Simulation summary

| Crystal | Symmetry | Case | Method | Remark | Result |
|---|---|---|---|---|---|
| Co<sub>2</sub>Mn | Cmcm | - | PBEsol | - | cell volume per atom 10 Å3/atom |
| Al<sub>3</sub>In<sub>2</sub>PdY<sub>3</sub>(10-10) | P-62m | thickness t = 18.5 Å | PET-OMat-S (machine-learned potential) | - | surface energy σ 1.0 J m⁻² |
| PbSiZn | F-43m | - | HSE06 | - | computed E<sub>g</sub> 0.0 eV |
| GeHfPt(10-10) | P-62m | thickness t = 17.4 Å | r²SCAN | - | electronic DOS in a window of about ±0.2 eV centered on the Fermi energy 0.484 states/eV per atom |
| AgTi<sub>12</sub>Zn<sub>3</sub> | P4/mmm | - | LDA | - | electronic DOS in a window of about ±0.4 eV centered on the Fermi energy 1.343 states/eV per atom |
| BiS<sub>3</sub>Sb | C2/m | atomically thin sheet, number of layers: 2 | HSE06+D3 | - | ionization potential 6.4 eV |
| CoNiPdPt<sub>3</sub>Si<sub>6</sub> | Pm | - | optB86b-vdW | doubtful: it includes the strain energy of another functional's geometry | enthalpy of mixing ΔH<sub>mix</sub> from the Pmm2 end members Pt<sub>3</sub>PdNi<sub>2</sub>Si<sub>6</sub> and Pt<sub>3</sub>PdCo<sub>2</sub>Si<sub>6</sub> -17.16 meV per atom |
| zinc-blende gallium antimonide | - | Mn-on-Ga substitution (Mn<sub>Ga</sub>), 1/16 substitution | PBEsol+SOC | doubtful | cell spin magnetic moment 4.084 Bohr magnetons |
| Ti4AlSiC2 | P-6m2 | Hf substituting for Ti (site 1 of 2), 1 in 16 | r²SCAN | - | substitution energy 0.2 eV |
| GeSiSn<sub>2</sub>(001) | P2<sub>1</sub>/m | hydrogen-terminated film, 20.9 Å thick | HSE12s | - | computed lowest direct bandgap 0.840 eV |
| La2Y4Sn3O2 | I4/mmm | (101) surface, 4.6 Å film | PBEsol | - | computed E<sub>g</sub> 0.0 eV |
| AuInTe<sub>2</sub>(100) | P2<sub>1</sub> | thickness t = 6.8 Å | HSE06 | - | computed lowest direct bandgap 1.771 eV |
| Cs<sub>2</sub>Hg<sub>2</sub>SnTe<sub>4</sub> | C2/m | - | PBEsol | - | heat of formation -0.5 eV per atom |
| Rh<sub>3</sub>W | P6<sub>3</sub>/mmc | Co-on-Rh substitution (Co<sub>Rh</sub>), 1/18 substitution | PBEsol | - | electronic DOS in a window of about ±0.4 eV centered on the Fermi energy 0.713 states/eV per atom; spin polarization near E<sub>F</sub> 0.01 % |
| CoPdSn<sub>4</sub> | P4/mmm | - | PBEsol | - | cell volume per atom 21 Å3/atom |
| BaCaLa | P4/nmm | - | BEEF-vdW | doubtful: it includes the strain energy of another functional's geometry | heat of formation 0.1 eV per atom |
| tetragonal CeC2 | I4/mmm | (110) surface, 13.1 Å film | r²SCAN | doubtful: the average over energy may be far from the value at the Fermi level itself, and can even change the other way | electronic DOS in a window of about ±0.2 eV centered on the Fermi energy 1.753 states/eV per atom |
| AsGa<sub>2</sub>P(100) | Pca2<sub>1</sub> | thickness t = 10.2 Å | HSE06 | - | average nearest-neighbor distance 2.344 angstrom; distance between the top and bottom atomic planes of the slab 8.911 angstrom; minimum atomic pair distance r<sub>min</sub> 2.268 angstrom |
| Fe<sub>15</sub>Pd | Pm-3m | neutral Pd antisite on the Fe site (Pd<sub>Fe</sub>) (site 4 of 4), cell size N<sub>atoms</sub> = 32 | N12 | - | electronic DOS in a window of about ±0.4 eV centered on the Fermi energy 0.937 states/eV per atom; spin polarization near E<sub>F</sub> -14.20 %; cell spin magnetic moment 73.58 Bohr magnetons; maximum site-projected spin moment 2.549 Bohr magnetons |
| CuGa<sub>2</sub>Sc | Cmcm | - | r2SCAN+SOC | - | electronic DOS in a window of about ±0.4 eV centered on the Fermi energy 0.371 states/eV per atom |
| CrMo<sub>2</sub>N<sub>4</sub>W | P3m1 | - | LDA | doubtful: the average over energy may be far from the value at the Fermi level itself, and can even change the other way | electronic DOS in a window of about ±0.4 eV centered on the Fermi energy 0.499 states/eV per atom |
| Cd3HgS3Se | Cm | (010) surface, 4.2 Å film | LDA | - | CBM depth below vacuum 3.8 eV |
| Ca<sub>3</sub>Mg<sub>4</sub>Sr | P4/mmm | neutral Sr antisite on the Mg site (Sr<sub>Mg</sub>), pure-element reservoirs, 32-atom supercell | OFR2 | doubtful: it includes the strain energy of another functional's geometry | energy of formation 0.5 eV |
| B<sub>4</sub>S<sub>4</sub>SeTe<sub>3</sub> | P1 | - | vdW-DF3-opt2 | doubtful: it includes the strain energy of another functional's geometry | heat of formation -0.1 eV per atom |